Calculated properties

1L MoS₂ covered by amorphous HfO₂, added F atom (bonded to 2 Hf at 2.07 to 2.18 Å with an angle of 100°; 1.0 Å into the amorphous HfO2 from the interface) at an O vacancy with added F (charge +1; 1.0 Å into the amorphous HfO2 from the interface) in a stack by HSE06 ΔSCF on HSE06+D3(BJ) geometries (remark: atoms' shifts narrowly missed their lab check; one small model of the interface) => core-level F 1s binding energy (from the valence band maximum of monolayer MoS2, calibrated to one measured line) 683.69 eV
Mo(110) (clean), band of the up-and-down vibration of H bonded to three Mo (mixed with the in-plane vibration of H bonded to three Mo; one mode per cell) at the reacting site after the step Me* → CH2* + H* (earlier: Me is adsorbed alone), simulation cell of 1.1 nm² by r2SCAN+rVV10 (remark: the product may have lower forms) => share of the named motion in the band 61 %
B4 zinc monoxide, point defect Os_Zn, net spin moment: 2 μB for charge +2, 3 μB for charge +1, metastable defect configuration for charge +2 by HISS (remark: the spin is unsure; this method missed its lab check) => transition level above valence band (+2/+1) 2.47 eV, transition level below conduction band (+2/+1) 0.99 eV
baddeleyite-type hafnium(IV) oxide, Al_Hf-Sn_Hf, most favourable atomic arrangement for each defect charge by HSE06 hybrid DFT (remark: not checked against measurements) => lowest principal value of the elastic dipole (positive if it expands the crystal) (charge -1, Fermi level at the valence band top) -15.4 eV, middle principal value of the elastic dipole (positive if it expands the crystal) (charge -1, Fermi level at the valence band top) -6.7 eV, highest principal value of the elastic dipole (positive if it expands the crystal) (charge -1, Fermi level at the valence band top) 1.7 eV
gaseous GaH(PH3), name: hydrido(phosphine)gallium by G0W0@ωB97X-D3(BJ)//ωB97X-D3(BJ) => binding energy of occupied level 1 (counted from the highest, with levels of like energy grouped) 7.7 eV
diamond cubic Si (space group Fd-3m), Au on Si's site next to Bi on Si's site, charge -1, spin 1/2, about C1 symmetry, nucleus: Si with 4 Si at 2.36 to 2.37 Å, 5.93 Å from the atom with the most spin by HSE06 hybrid DFT (remark: the isotropic part lacks core polarization) => isotropic ²⁹Si hyperfine coupling a -18.7 MHz, axial ²⁹Si hyperfine coupling b (A∥ = a + 2b) -3.71 MHz
wurtzite CdSe (P63mc) with I on 1.39% of the Se sites (2.4×10²⁰ cm⁻³), periodic array of neutral dopants, at the undoped r2SCAN+rVV10 lattice, no spin-orbit coupling by LAK on r2SCAN geometries (remark: not checked against measurements) => dopant scattering potential for electrons (rms matrix element times cell volume, between states 0.30 Å⁻¹ apart and 0.56 eV from the band edge) 100 eV Å³
diamond (Fd-3m structure) in which aluminum substitutes for 1.56% of the carbon atoms (2.8×10²¹ impurities per cubic centimeter), periodic neutral impurities, r2SCAN lattice of the undoped host, spin-orbit coupling neglected by LAK on r2SCAN geometries (remark: not checked against measurements; its carriers are neither clearly free nor bound; the valence band edge is ill-defined) => theoretical mean energy of the majority-spin impurity band in the gap (above the valence band edge) 0.18 eV, theoretical bottom of the majority-spin impurity band in the gap (above the valence band edge) -0.08 eV, theoretical top of the majority-spin impurity band in the gap (above the valence band edge) 0.58 eV, filling of the majority-spin impurity band in the gap 83 %, share on Al of the majority-spin impurity band in the gap 13 %, share on Al's neighbors of the majority-spin impurity band in the gap 33 %
F-covered AlN(0001), θ = 0.75 per top Al atom, recoil ejection of N from the surface, N knocked outward at 0° to the surface normal, starting 2.23 Å below the highest atom, 4 N-Al bonds to the substrate, 1.00 nm² supercell at 0 K by HSE06 on r2SCAN geometries (remark: not checked against measurements) => frozen-atom removal energy (to take neutral N far away with every atom frozen) 10.94 eV
amorphous In-Ga-Zn oxide (In:Ga:Zn = 3:2:1), O atom (bonded to 3 In and 1 Zn at 1.95 to 2.22 Å), defect-free, quenched sample 8 by HSE06 on r2SCAN geometries (remark: such values missed their lab check; a learned potential made the glass) => quadrupole coupling C_Q of ¹⁷O 2.17 MHz
gaseous SnH3(OSiMe3), name: trihydrido(trimethylsiloxo)tin by binary-encounter-Bethe (BEB) theory on Hartree-Fock orbitals with an ωB97M-V threshold (remark: this method missed its lab check) => peak total electron-impact ionization cross section 17.8 Å²
amorphous Ga-Zn oxide (Ga:Zn = 1:2), O atom (neighbours Ga at 1.89 Å (which has 4 O), Ga at 1.90 Å (4 O), Zn at 1.97 Å (4 O)), defect-free, quenched sample 5, 1 eV broadening, energy scale calibrated to ZnO's measured peak by r2SCAN with a full core hole (remark: not checked against measurements; a learned potential made the glass) => peak cross-section of the O K-edge absorption (1st of 3 peaks) 1.17 Mb, peak cross-section of the O K-edge absorption (2nd of 3 peaks) 0.59 Mb, peak cross-section of the O K-edge absorption (3rd of 3 peaks) 0.50 Mb
iridium monosilicide (IrSi) (space group No. 62), unsupported nanowire of diameter 0.86 nm with its axis along [001], made, 26 atoms per unit cell, composition Ir₁₃Si₁₃, T = 300 K, transport along the wire axis by r2SCAN meta-GGA (remark: not checked against measurements) => ballistic conductance 1.90 G₀, ballistic conductance per cross-sectional area 0.251 ×10¹⁵ S/m², ratio to the bulk's ballistic conductance per area 0.788, ratio to the bulk's conductivity (at the same constant relaxation time) 0.540
monoclinic Ga₂O₃ (β phase, C2/m) with a substitutional Pb density of 6.3×10²⁰/cm³ (1.67% of the Ga lattice sites), supercell with periodic neutral dopants, first shell 6 O, lattice vectors of the undoped host (r2SCAN), mirror (m) site symmetry by r2SCAN meta-GGA (remark: not checked against measurements; another form is close in energy, and other methods may prefer it) => mean linear lattice strain if the cell were freed 0.326 %, lattice strain along a if the cell were freed 0.368 %, lattice strain along b if the cell were freed 0.405 %, lattice strain normal to a and b if the cell were freed 0.207 %, linear lattice strain per dopant density 5.14 Å³, theoretical change in the band gap from the dopants' lattice strain alone -0.077 eV
B_C + H near the 4H-SiC/SiO₂ interface (polar faces), at a depth of 3.8 Å in 4H-SiC, measured from interface 1 between its Si face (0001) and SiO₂ by r2SCAN meta-GGA (remark: one site in one model; a metastable level in HSE06; the passivant doesn't stay bonded at the defect; the same calculation in HSE06 missed its lab check) => transition level above valence band of 4H-SiC (-1/-2) 1.88 eV
ScAl (space group No. 221), self-supporting film (orientation (110), thickness 3.1 nm), 13 atomic layers thick, [001] transport at 300 K, states projected onto atom-centered spheres by r2SCAN meta-GGA => share of the ballistic conductance (layer 1 from the top, Al/Sc) 9.6 %, share of the ballistic conductance (layer 2 from the top, Al/Sc) 9.5 %, share of the ballistic conductance (layer 3 from the top, Al/Sc) 7.3 %, share of the ballistic conductance (layer 4 from the top, Al/Sc) 5.9 %, share of the ballistic conductance (layer 5 from the top, Al/Sc) 7.0 %, share of the ballistic conductance (layer 6 from the top, Al/Sc) 7.1 %
monoclinic ZrO2 (space group P21/c), Ni on Zr's site, charge +2, spin 1, about C1 symmetry, nucleus: Zr with 7 O at 2.03 to 2.38 Å, 2.38 Å from the atom with the most spin by r2SCAN on HSE06 geometries (remark: not checked against measurements; a lower, rearranged state exists) => quadrupole coupling eQVzz/h of ⁹¹Zr -49.3 MHz
4-atom tin cluster on the bare (0001) face of β-Si₃N₄, most stable configuration found, no reaction with the surface by r2SCAN+rVV10 (remark: this method missed its lab check; the program warned about an electronic state; the surface is metastable, as it has a lower form) => energy to detach one atom as an isolated adatom 0.35 eV
the reaction PF2* → PF* + F* on Si-terminated Mo5Si3(110) by rev-vdW-DF2 => P-F distance in the transition state (breaking bond) 1.96 Å, magnitude of the transition state's imaginary frequency (rigid slab) 189 cm-1, net Bader charge on the adsorbate in the transition state -0.86 e, zero-point correction to the forward barrier -0.03 eV
beta-Ga2O3 (space group C2/m), Fe on Ga's site next to Zr on Ga's site, in its lowest form at each charge by r2SCAN meta-GGA (remark: not checked against measurements) => relaxation volume (charge +1, Fermi level at the valence band top) 10.2 Å³, relaxation volume (charge +1, Fermi level at the conduction band bottom) 17.4 Å³
the gas-phase protolysis Ir(acac)(cod) + HN(CH3)2 → Ir(N(CH3)2)(cod) + Hacac, Hacac: acetylacetone (enol), acac: acetylacetonate, cod: 1,5-cyclooctadiene by ωB97X-D3(BJ) => reaction entropy at 298 K and 1 bar 27.0 J/(mol K), zero-point contribution to the reaction enthalpy -6.2 kJ/mol
bare GaAs(110), F atom (bonded to 2 Ga of the surface) of reacted ClF3 (split into Cl (on As), F (on As) and 2 × F (on Ga)), coverage 0.74 per nm² by HSE06 ΔSCF on r2SCAN+rVV10 geometries (remark: not checked against measurements; other products may be lower) => core-level F 1s binding-energy shift (relative to F bonded to Cl in gaseous ClF3, a mean over 3 such atoms) -3.44 eV
molybdenum monophosphide (MoP) (space group No. 187), silicon diffusing by the vacancy mechanism, P-site substitutional–vacancy pair, vacancy also on the P site by RPBE on r2SCAN geometries (remark: not checked against measurements; activation energies built on it missed their lab check) => migration barrier (within the (001) plane) 1.83 eV, upper bound on the migration barrier (in all three dimensions) 4.07 eV, top of the highest hop in which the guest moves (above the lowest guest-vacancy pair) 1.49 eV
periclase (magnesium monoxide), vanadium atom occupying a magnesium lattice site, net magnetization 0 μB (q = +3), 1 μB (q = +2) by DD-r2SCAN => mass-weighted displacement ΔQ between the charge states (+3/+2) 1.15 amu^½ Å, largest displacement of an atom between the charge states (+3/+2) 0.11 Å